First-principles data

At the HSE06 level, an oxygen divacancy (V_O–V_O) in A-type lanthanum oxide (charge +1, spin 1/2, on the O site with 6 La at a mean 2.73 Å and the O site with 4 La at a mean 2.39 Å, about Cs symmetry, nucleus: La with 6 O at 2.33 to 2.76 Å, 3.75 Å from the atom with the most spin) (remark: hardly checked against measurements for such a metal; the orbital term is left out, and may be large; the isotropic part lacks core polarization) shows an eigenvalue of the ¹³⁹La hyperfine interaction tensor with the smallest absolute value of -87.9 MHz, an intermediate-magnitude principal value of the HFC tensor A(¹³⁹La) of -95.9 MHz and a largest-magnitude principal value of the ¹³⁹La hyperfine tensor of -121 MHz.